DFT results

Calculations on rubidium magnesium ruthenium chloride (RbMgRuCl6) (space group P312) with r2SCAN+rVV10 shifted to the HSE06 gap yield a n(0) of 1.76, a clamped-ion dielectric permittivity ε(∞) of 3.11, a refractive index at 589 nm of 1.84, a long-wavelength refractive-index anisotropy of 0.037, a refractive-index anisotropy at 589 nm of 0.092 and a lowest photon energy with direct absorption coefficient α_dir ≥ 1 μm⁻¹ of 2.20 eV. Calculations on thallium bismuth scandium telluride (Tl3Bi2ScTe6) (space group C2/m) with r2SCAN shifted to the HSE06 gap+SOC yield a n(0) of 4.61, a clamped-ion dielectric permittivity ε(∞) of 21.2, a refractive index at 589 nm of 4.39, a long-wavelength refractive-index anisotropy of 0.055, a refractive-index anisotropy at 589 nm of 0.494 and a lowest photon energy with direct absorption coefficient α_dir ≥ 1 μm⁻¹ of 0.66 eV. Calculations on C8H12Br4CuN6 (space group P21/c) with r2SCAN+rVV10 shifted to the HSE06 gap yield a n(0) of 1.90, a clamped-ion dielectric permittivity ε(∞) of 3.62, a refractive index at 589 nm of 2.04, a long-wavelength refractive-index anisotropy of 0.204, a refractive-index anisotropy at 589 nm of 0.243 and a lowest photon energy with direct absorption coefficient α_dir ≥ 1 μm⁻¹ of 2.34 eV. Calculations on TlAuH2Cl8 (space group P-1) with r2SCAN+rVV10 shifted to the HSE06 gap yield a n(0) of 1.92, a clamped-ion dielectric permittivity ε(∞) of 3.70, a refractive index at 589 nm of 2.01, a long-wavelength refractive-index anisotropy of 0.313, a refractive-index anisotropy at 589 nm of 0.377 and a V-number of 13.